formula & symmetry & system & method & remark & result \\
\hline
amorphous ternary oxide containing gallium and zinc in a mole ratio of 1 to 5 & - & Zn atom (bonded to 4 O at 1.88 to 2.10 Å) (the lower in coupling of 2 such), undefected host, quenched structure no. 5 & r2SCAN with semicore states & such values missed their lab check; a learned potential made the glass & quadrupole coupling C_Q of ⁶⁷Zn -33.6 MHz \\
CaF$_{2}$ (111) & - & reaction Ca* + 2 F* + HCOOH(g) → Ca vacancy + CaF(HCOO)(g) + HF(g) at a top Ca atom (originally bonded to 7 F), 1.52 nm² slab cell & ωB97M-V//r2SCAN+rVV10 & r2SCAN+rVV10 missed its lab check on which materials etch & overall reaction energy per atom removed 6.19 eV \\
wurtzite GaN & - & fluorine-fluorine pair (F$_{N}$–F$_{N}$), charge +1, spin 1/2, about C1 symmetry, nucleus: N with 4 Ga at 1.94 to 1.95 Å, 1.95 Å from the atom with the most spin & DD-PBE0 on HSE06 geometries & this charge is never the stable one & isotropic ¹⁴N hyperfine coupling a 28.2 MHz; axial ¹⁴N hyperfine coupling b (A∥ = a + 2b) 3.26 MHz; net spin on the atom (in its Voronoi cell) 0.072 electrons \\
transition state for diffusion of F into the Ru/Si-terminated CsCl-type RuSi(110) surface & - & 1.4 F atoms per nm², between the lowest-energy site up to 2.15 Å below the surface and the lowest-energy site 2.15–4.3 Å below it & rev-vdW-DF2 & - & largest displacement of a host atom 1.16 Å; strain energy of the host lattice 3.37 eV \\
zinc blende ZnS & - & sulfur antisite on the zinc site (S$_{Zn}$), charge 0, atom: Zn with 4 S at 2.25 to 2.37 Å, 4.5 Å from the defect & PBEsol ΔSCF on r2SCAN geometries & such values missed their lab check, which had only other elements & core-level Zn 2p binding-energy shift (relative to the perfect crystal) -0.29 eV \\
the gas-phase dissociative ionization e⁻ + CrO2(NEtMe)2 → CrO(NEtMe)2⁺ + O + 2 e⁻ & - & - & r2SCAN-D4//ωB97X-D3(BJ) & not checked against measurements; the double hybrid and the other functionals disagree & thermochemical threshold energy at 0 K 12.34 eV \\
α-cristobalite SiO2(101) with 4.9 single silanols per nm² & - & reaction O-Al(OMe)2* + H2O → O-Al(OH)(OMe)* + MeOH (co-reactant's ligand exchange; following O-H* + Al(OMe)3 → O-Al(OMe)2* + MeOH; the grafted Al is bonded to one O and one OH of the surface), 1.63 nm² cell & RPBE//r2SCAN+rVV10 & r2SCAN+rVV10 missed its lab check on barriers; the path ends above the lowest product, and the step's own rise may be far lower & overall barrier (largest rise from any state to a later one, desorption included) 1.28 eV \\
amorphous ternary oxide containing indium and zinc in a mole ratio of 2 to 1 & - & In atom (bonded to 5 O at 2.07 to 2.28 Å), undefected host, quenched structure no. 6 & LAK on r2SCAN geometries & such values missed their lab check, which had only other elements; a learned potential made the glass & quadrupole coupling C_Q of ¹¹⁵In -226 MHz \\
Zn interstitial near the amorphous HfO$_{2}$/amorphous In$_{3}$GaZn$_{2}$O$_{8}$ interface & - & 7.0 Å into the amorphous In3GaZn2O8 from interface 2, bonded to 4 O at charge +2, Fermi level at the VBM of amorphous In3GaZn2O8, against hcp Zn & r2SCAN & one site in one model; not checked against measurements & formation energy (charge +2) -3.19 eV \\
amorphous In-Ga-Zn-O (In:Ga:Zn = 3:1:1) & - & O atom (bonded to 2 In and 2 Zn; 3.98 Å from the defect) at interstitial H (charge -1; as H on metal; nearest metals In at 1.9 Å, In at 1.9 Å, Ga at 3.2 Å, Ga at 3.3 Å and Ga at 3.3 Å) & LAK on r2SCAN geometries & such values missed their lab check; a learned potential made the glass; usually not the lowest form at this charge & quadrupole coupling C_Q of ¹⁷O 2.61 MHz \\
Si(100)-(2×1), with one Br on each dimer atom & - & one impact of a neutral 25 eV Cl atom, incident along the normal, on a line that passes 0.93 Å from Br 2.1 Å above the top and 0.70 Å from Si at the top, slab at 0 K, at the moment of the greatest force on the projectile & r2SCAN molecular dynamics & one trajectory, not a mean & force on the projectile 48.0 eV/Å; distance from the projectile to the nearest Br atom 1.54 Å; depth of the projectile (below the host's highest atom, negative above it) -3.11 Å; kinetic energy of the projectile 10.86 eV \\
cubic W & Pm-3n, #223 & interstitial silver diffusion & PBEsol on r2SCAN geometries & not checked against measurements; activation energies built on it missed their lab check & migration barrier (in all three dimensions) 0.42 eV \\
bare AlN(10-10) & - & reaction MeOH → OMe* + H* (dissociative adsorption), 0.93 nm² cell & ωB97M-V//r2SCAN+rVV10 & not checked against measurements & adsorption energy before reaction (negative if bound) -1.62 eV; reaction energy (from the separated reactants to the product) -3.11 eV \\
cubic Mo$_{3}$Si & Pm-3n, #223 & interstitial silver diffusion & optB86b-vdW on r2SCAN geometries & not checked against measurements & migration barrier (in all three dimensions) 1.13 eV; solution energy at the highest saddle (against bulk Ag) 8.83 eV; energy of the true interstitial above the lowest form, where it takes a host atom's site 0.05 eV; migration barrier as a true interstitial, never resting on a host atom's site 1.25 eV \\
alpha-SnO & - & nitrogen-vacancy pair (N$_{O}$–V$_{O}$), charge -1, C1 but nearly C2 symmetry, atom: the defect's N, with 4 Sn as neighbours & r2SCAN & - & single-atom (Einstein) wavenumber (stiffest axis, with all other atoms held) 523 cm-1; single-atom (Einstein) wavenumber (middle axis, with all other atoms held) 477 cm-1; single-atom (Einstein) wavenumber (softest axis, with all other atoms held) 445 cm-1 \\
crystalline BP (F-43m) containing 6.25 Cd_B impurities per hundred B sites (2.7×10²¹ cm⁻³) & - & neutral dopants on a regular lattice, r2SCAN cell of the dopant-free crystal, SOC off & TASK on r2SCAN geometries & not checked against measurements; its carriers are neither clearly free nor bound; the valence band edge is ill-defined & calculated mean energy of the impurity band in the gap (above the valence band edge) 0.12 eV; calculated bottom of the impurity band in the gap (above the valence band edge) -0.37 eV; calculated top of the impurity band in the gap (above the valence band edge) 0.73 eV; filling of the impurity band in the gap 59 %; share on Cd of the impurity band in the gap 14 %; share on Cd's neighbors of the impurity band in the gap 33 % \\
interstitial Cu near the interface of SiO2 on Si(001) (model 2) & - & 2.7 Å into the Si from interface 1, bonded to 1 O + 6 Si at charge +1, bonded to 1 O + 1 Si at charge -1 & HISS & one site in one model; a metastable level in HSE06; includes a wider rearrangement of the stack; its depth differs with its charge & transition level above valence band of Si (0/-1) 0.82 eV \\
polar orthorhombic (Pca21) Hf0.5Zr0.5O2 & - & clamped to the polar phase's (101) plane at 0% biaxial strain, in its own lowest orientation, one quasi-random Hf16Zr16O64 cell & HSE06 on r2SCAN+rVV10 geometries & not checked against measurements & highest filled level relative to the polar Pca21 film's (aligned at the anions) 0.00 eV; lowest empty level relative to the polar Pca21 film's (aligned at the anions) 0.00 eV \\
monoclinic HfO$_{2}$ & - & niobium-tin pair (Nb$_{Hf}$–Sn$_{Hf}$), charge 0, spin 1/2, about C1 symmetry, nucleus: Hf with 7 O at 2.03 to 2.25 Å, 3.28 Å from the atom with the most spin & HSE06 & hardly checked against measurements for such a metal; the isotropic part lacks core polarization & principal ¹⁷⁷Hf hyperfine value (smallest in size) 6.31 MHz; principal ¹⁷⁷Hf hyperfine value (middle in size) 6.62 MHz; principal ¹⁷⁷Hf hyperfine value (largest in size) 7.39 MHz \\
Ru(Me-amd)2(CO)2 adsorbed on Al-terminated RuAl(100) precovered with 1.9 Me-amd per nm² & - & 1.61 nm² cell, Me-amd: N,N'-dimethylacetamidinate & rev-vdW-DF2 & this method missed its lab check on clean surfaces & adsorption energy (negative if bound) -1.93 eV; change in adsorption energy from the clean surface (positive if weaker) 0.26 eV \\
clean Co(0001) & - & ordered monolayer of the amine C10H6F17N (R-NH2 → RNH2*, R = 1H,1H,2H,2H-perfluorodecyl) & rev-vdW-DF2 & not checked against measurements; a small difference, which magnifies errors & reaction energy per added molecule (on going from 2.72 to 3.17 per nm², negative if favourable) -1.4 eV; reaction energy per added molecule (on going from 3.17 to 3.81 per nm², negative if favourable) -1.4 eV \\
interstitial O in loosely packed, low-density amorphous InGaZnO$_{4}$ (5.53 g/cm³) & - & - & r2SCAN & a learned potential made the glass; not checked against measurements; it may sooner change its charge at most sites; a lower hop is often missed & standard deviation over sites of the lowest single-hop barrier (charge 0, the O-O bond passes to another pair of O) 0.20 eV \\
4H-SiC & - & beryllium-scandium pair (Be$_{Si}$–Sc$_{Si}$), 4H polytype, charge -2, spin 1/2, on the hexagonal site of Si and the quasi-cubic site of Si, about Cs symmetry, nucleus: Sc with 5 C at 2.10 to 2.79 Å, part of the defect, 2.11 Å from the atom with the most spin & PBEsol on HSE06 geometries & transition-metal guests' couplings missed their lab check & isotropic ⁴⁵Sc hyperfine coupling a 36.8 MHz; axial ⁴⁵Sc hyperfine coupling b (A∥ = a + 2b) 28.6 MHz \\
fluorinated (-111) surface of monoclinic ZrO$_{2}$ with 18.0 F atoms per nm² & - & reaction ZrCl3* + F* + SiCl4(g) → ZrCl4* + SiFCl3(g) at a top Zr atom (originally bonded to 6 F; already out on the surface, 6.4 Å from its lattice site), rebuilt surface, 1.33 nm² simulation cell & ωB97M-V//r2SCAN+rVV10 & not checked against measurements; a state may be metastable; the surface has many rebuilt forms, and lower ones may exist; the surface is metastable, as it has a lower form & reaction energy of the ligand's uptake -0.04 eV \\
C & Fd-3m & N on C's site next to Si on C's site, charge 0, spin 1/2, about Cs symmetry, nucleus: C with 4 C at 1.53 to 1.55 Å, 2.35 Å from the atom with the most spin & DD-PBE0 on HSE06 geometries & - & isotropic ¹³C hyperfine coupling a 26.1 MHz; axial ¹³C hyperfine coupling b (A∥ = a + 2b) 2.27 MHz; net spin on the atom (in its Voronoi cell) 0.022 electrons \\
a-Si$_{3}$N$_{4}$ with NH$_{2}$ and NH surface densities of 4.3 and 4.3 nm⁻² & - & band of the symmetric N-H stretch of NH2 bonded to Si (2 modes per cell) at the reacting site before the step N-H* + SiMe3(NMe2) → N-SiMe3* + HNMe2, 1.2 nm² per periodic cell & PBEsol & such values missed their lab check in r2SCAN+rVV10; one small patch, and a learned potential made the glass & harmonic wavenumber (intensity-weighted mean) 3397 cm-1 \\
amorphous Ga-Zn oxide (Ga:Zn = 5:1) & - & O atom (bonded to 3 Ga; 2.19 Å from the defect) at an O vacancy (charge +2; the missing O was bonded to 3 Ga; nearest metals Ga at 2.0 Å, Ga at 2.2 Å, Ga at 2.2 Å, Ga at 3.1 Å and Ga at 3.6 Å) & r2SCAN & such values missed their lab check; a learned potential made the glass & quadrupole coupling C_Q of ¹⁷O 6.37 MHz; field-gradient asymmetry η 0.31 \\
gas-phase proton-transfer reaction Al(C$_{2}$H$_{5}$)(NH$_{2}$)$_{2}$ + NH$_{3}$ → Al(NH$_{2}$)$_{3}$ + C$_{2}$H$_{6}$ & - & - & CCSD(T)//ωB97X-D3(BJ) & the same calculation in ωB97M-V missed its lab check on activation energies & activation enthalpy at 298 K (from separated reactants, singlet path) 46.0 kJ/mol \\
pre-reactive complex for gas-phase ligand exchange between SiHCl(CH$_{3}$)$_{2}$ and BH$_{3}$ to form SiH$_{2}$ClCH$_{3}$ and BH$_{2}$CH$_{3}$ & - & spin-zero state & ωB97X-D3(BJ) & - & B-C distance (bond that the reaction forms) 3.18 Å; B-C Mayer bond order (bond that the reaction forms) 0.00 \\
cubic BAs & - & molybdenum interstitial (Mo$_{i}$), charge state q = 0 & HSE06 (partly with r2SCAN force constants) + T-matrix & not checked against measurements; from a small supercell, whose images affect the defect strongly & lowest resonant phonon-scattering frequency (sharp or broad, from the scattering phase shifts) 3.0 THz \\
hexagonal IrAl$_{3}$ & P6$_{3}$/mmc, #194 & self-supporting film (orientation (10-10), thickness 1.94 nm), 16-layer slab, Al-terminated on both sides & r2SCAN & this method missed its lab check on elements' work functions; partly reconstructed from the ideal cut & work function 4.33 eV \\
cubic AlAs & F-43m, #216 & under (001)[110] shear, all other stress components relaxed & RPBE & - & true shear stress (at 21% shear strain) 9.16 GPa; true shear stress (at 24.5% shear strain) 10.1 GPa; true shear stress (at 28% shear strain) 10.7 GPa; true shear stress (at 31.5% shear strain) 10.9 GPa; true shear stress (at 35% shear strain) 10.7 GPa; true shear stress (at 38.5% shear strain) 2.98 GPa \\